According to r²SCAN molecular dynamics, one impact of a neutral 25 eV Ar atom on adsorbate-free monoclinic HfO₂(001) surface after reconstruction (incident normal to the surface, aimed at a point 0.1 Å from the highest Hf atom, on a line 1.72 Å from O at the top and 0.10 Å from Hf 0.9 Å under the top, slab at 0 K) (remark: one trajectory, not a mean) has an Ar projectile depth at deepest penetration (from the topmost host atom, positive downward) of -0.58 Å, a smallest projectile–Hf internuclear distance during the collision of 1.57 Å, a smallest projectile–O internuclear distance during the collision of 2.04 Å, a highest recoil energy among the slab's oxygen atoms of 1.39 eV and a highest recoil energy among the slab's hafnium atoms of 10.28 eV.

According to r²SCAN molecular dynamics, one impact of a neutral 50 eV Ar atom on adsorbate-free Si₀.₅Ge₀.₅(100) with p(2×2) dimer buckling (incident along the normal, aimed at a point 0.1 Å from the highest Si atom, on a line that passes 0.10 Å from Si 0.9 Å below the top and 1.97 Å from Ge 3.1 Å below the top, slab at 0 K) (remark: the slab is thin for this impact; one trajectory, not a mean) has an Ar projectile depth at deepest penetration (from the topmost host atom, positive downward) of 0.35 Å.

According to r²SCAN molecular dynamics, one impact of a neutral 25 eV Ar atom on clean Ge(100) surface with the p(2×2) buckled-dimer reconstruction (at normal incidence, aiming point 0.1 Å from the highest Ge atom, line of incidence 0.10 Å from surface Ge and 1.87 Å from Ge at a depth of 1.6 Å, substrate at 0 K) (remark: the slab is thin for this impact; one trajectory, not a mean) has an Ar projectile depth at deepest penetration (from the topmost host atom, positive downward) of -1.26 Å.

According to r²SCAN molecular dynamics, one impact of a neutral 25 eV Ar atom on α-cristobalite SiO₂(101) slab with 4.9 Si–H units per nm² (vertical incidence, aimed 0.1 Å from the highest Si, line passing 0.68 Å from an H at z = +1.3 Å and 0.10 Å from an Si at z = 0 (z up from the top), slab 0 K) (remark: one trajectory, not a mean) has an Ar projectile depth at deepest penetration (from the topmost host atom, positive downward) of -1.01 Å, a smallest projectile–H internuclear distance during the collision of 1.78 Å, a smallest projectile–O internuclear distance during the collision of 1.92 Å and a smallest projectile–Si internuclear distance during the collision of 1.56 Å.

According to r²SCAN molecular dynamics, one impact of a neutral 25 eV Ar atom on pristine (-111) facet of m-ZrO₂ (impacting along the normal, with in-plane distances of 0.79 Å from O (1.2 Å below the surface top) and 1.61 Å from Zr (1.2 Å below the surface top), at 0 K) (remark: one trajectory, not a mean) has an Ar projectile depth at deepest penetration (from the topmost host atom, positive downward) of 0.81 Å, a smallest projectile–O internuclear distance during the collision of 1.72 Å, a smallest projectile–Zr internuclear distance during the collision of 1.87 Å, a highest recoil energy among the slab's oxygen atoms of 7.63 eV and a highest recoil energy among the slab's zirconium atoms of 3.92 eV.

According to r²SCAN molecular dynamics, one impact of a neutral 25 eV Ar atom on bare TiN(100) surface (normal incidence, impact line 0.63 Å from a top N atom and 1.49 Å from a Ti atom 0.2 Å below the top, slab at 0 K) (remark: one trajectory, not a mean) has an Ar projectile depth at deepest penetration (from the topmost host atom, positive downward) of -0.54 Å, a smallest projectile–N internuclear distance during the collision of 1.72 Å, a smallest projectile–Ti internuclear distance during the collision of 1.80 Å, a highest recoil energy among the slab's titanium atoms of 4.12 eV and a highest recoil energy among the slab's nitrogen atoms of 4.99 eV.

According to r²SCAN molecular dynamics, one impact of a neutral 50 eV Ar atom on Si(100)-(2×1), with one Cl on each dimer atom (incident at 30° from the normal, on a line that passes 1.19 Å from Cl 1.9 Å above the top and 1.03 Å from Si 1.2 Å below the top, slab at 0 K) (remark: one trajectory, not a mean) has an Ar projectile depth at deepest penetration (from the topmost host atom, positive downward) of -0.99 Å, a smallest projectile–Cl internuclear distance during the collision of 1.63 Å, a smallest projectile–Si internuclear distance during the collision of 1.86 Å, a highest recoil energy among the slab's silicon atoms of 2.74 eV and a highest recoil energy among the slab's chlorine atoms of 19.43 eV.

According to r²SCAN molecular dynamics, one impact of a neutral 35 eV Ar atom on GaN(0001) with three Cl for every four top Ga atoms (incident along the normal, aimed at a point 0.1 Å from the middle of the widest gap between the top atoms, trajectory axis 0.89 Å from Ga sitting 0.1 Å below the top and 0.96 Å from N sitting 0.7 Å below the top, slab temperature 0 K) (remark: one trajectory, not a mean) has an Ar projectile depth at deepest penetration (from the topmost host atom, positive downward) of -0.50 Å, a smallest projectile–Cl internuclear distance during the collision of 2.26 Å, a smallest projectile–Ga internuclear distance during the collision of 1.54 Å, a smallest projectile–N internuclear distance during the collision of 1.84 Å, a highest recoil energy among the slab's nitrogen atoms of 3.08 eV and a highest recoil energy among the slab's gallium atoms of 9.05 eV.